Simulation summary

P diffusion along the (21-31) twin boundary in hcp Ru
functional: r²SCAN
remark: this method missed its lab check
Arrhenius activation energy for diffusion along [-12-1-3], including any point-defect formation term: 1.45 eV
activation energy including any defect formation (in the plane, perpendicular to [-12-1-3]): 2.19 eV

H diffusion along the Σ13 (431)[-111] STGB in bcc Mo
functional: RPBE
remark: the same calculation in r2SCAN missed its lab check
Arrhenius activation energy for diffusion along [-111], including any point-defect formation term: 0.23 eV
Arrhenius activation energy for diffusion along [2-57], including any point-defect formation term: 0.74 eV
change in diffusion activation energy from bulk to boundary (direction of lowest activation energy): 0.07 eV
activation enthalpy of s·δ·D_gb relative to volume diffusion, lowest-energy direction: -0.66 eV